DFT results

crystal & space group & case & theory & remark & result \\
\hline
Os & P63/mmc & suspended (10-10)-oriented film, 1.9 nm in thickness,, 16 atomic layers, both faces Os-terminated and cut 0.79 Å above the next layer & RPBE on rescaled r2SCAN geometries & functionals differ widely on its moments & maximum atomic magnetic moment 0.14 Bohr magnetons; lowest signed atom-resolved magnetic moment (positive along the largest moment) -0.01 Bohr magnetons; net total of the atom-resolved magnetic moments (16-atom cell) 0.28 Bohr magnetons \\
amorphous phase of InGaZnO4 (270 K/ps quench) & - & In atom (bonded to 6 O; 3.35 Å from the defect) at interstitial H (charge -1; as a hydroxyl; nearest metals Ga at 2.3 Å, Ga at 2.8 Å, In at 3.3 Å, In at 3.3 Å and In at 3.6 Å) & r2SCAN meta-GGA & not checked against measurements; a learned potential made the glass; metals trap two of the electrons, and in HSE06 such forms are almost never as stable as charge +1; without the cell's charged background, about 0.2 eV higher per unit of positive charge; with the core hole its sign may differ & initial-state contribution to the In 1s binding energy shift from the average over In atoms in the defect-free film -0.28 eV; ΔEB(In 1s, initial state) with respect to the same site in the defect-free cell -0.03 eV \\
splitting of CH2CCC* into CH2C* + C2* on the mixed cobalt/silicon-terminated CoSi(100) surface & - & - & harmonic transition-state theory on RPBE//rev-vdW-DF2 & - & 200 °C forward rate constant, log10(k/s⁻¹) -0.1; 300 °C forward rate constant, log10(k/s⁻¹) 2.3; 400 °C forward rate constant, log10(k/s⁻¹) 3.9; common logarithm of the rate constant of the back reaction in s⁻¹ per site, at 300 °C and unit coverages 7.4 \\
amorphous InGaO_x (In/Ga = 3/1) & - & O atom (bonded to 2 In and 1 Ga; to 3 In and 1 Ga without the defect; 2.74 Å from the defect) at an O vacancy holding two H (charge +2; as one H on metal and a hydroxyl; the missing O was bonded to 2 In and 2 Ga; nearest metals Ga at 2.0 Å, In at 2.2 Å, Ga at 2.2 Å, In at 2.7 Å and Ga at 3.4 Å) & HSE06 on r2SCAN geometries & such values missed their lab check; a learned potential made the glass & nuclear quadrupole coupling constant C_Q of ¹⁷O -4.89 MHz \\